{"compound": "rhombohedral Ce2 Co1 Rh3", "space_group": "R-3m", "method": "GGA-PBE", "computed band gap [eV]": 0.00}
{"compound": "monoclinic tantalum oxyphosphate", "space_group": "Cc", "method": "B3LYP", "computed band gap [eV]": 5.61}
{"compound": "cubic As1 Br3 Mg3", "space_group": "Pm-3m", "method": "DD-RSH-CAM with spin-orbit coupling", "computed band gap [eV]": 2.71}
{"compound": "cubic Cr1 Mo1 O6 Sr2", "space_group": "Fm-3m", "method": "r²SCAN", "computed band gap [eV]": 0.00}
{"compound": "monoclinic Cl3 Sc2 Se3 Y1", "space_group": "P2/c", "method": "r2SCAN+rVV10", "computed band gap [eV]": 1.98}
{"compound": "TlAcSnCl6", "space_group": "P3", "method": "HSE", "computed band gap [eV]": 4.11}
{"compound": "orthorhombic tin(II) iodide", "space_group": "Pmmn", "method": "HSE", "computed band gap [eV]": 1.76, "measured": "SnI2 (C2/m): band gap 2.4 eV"}
{"compound": "orthorhombic F3 K2 O2 V1", "space_group": "Pnma", "method": "HSE", "computed band gap [eV]": 4.79}
{"compound": "tetragonal I1 Sb1 Zn2", "space_group": "I-42d", "method": "r2SCAN+rVV10", "computed band gap [eV]": 1.67}
{"compound": "tetragonal zinc gallium telluride", "space_group": "I-42m", "method": "HSE", "computed band gap [eV]": 1.29, "measured": "ZnGa2Te4 (defect chalcopyrite, I-4): band gap 1.35 eV (298 K, structure assignment uncertain)"}
{"compound": "rhombohedral As2 Ba3 O2 Zn2", "space_group": "R-3m", "method": "G0W0 with spin-orbit coupling", "computed band gap [eV]": 1.52}
{"compound": "rhombohedral ordered Na2.5Li0.5Bi", "space_group": "R-3m", "method": "HSE", "computed band gap [eV]": 0.26}
{"compound": "rhombohedral Bi2 Sn1 Te4", "space_group": "R-3m", "method": "optB86b-vdW", "computed band gap [eV]": 0.32}
{"compound": "rhombohedral Be1 K2 Na2 P2", "space_group": "R-3m", "method": "HSE", "computed band gap [eV]": 1.81}
{"compound": "orthorhombic bismuthyl nitrate", "space_group": "Aem2", "method": "vdW-DF-cx", "computed band gap [eV]": 2.70}
{"compound": "LiZnBO3", "space_group": "C2/c", "method": "GW (G₀W₀@r2SCAN)", "computed band gap [eV]": 6.87}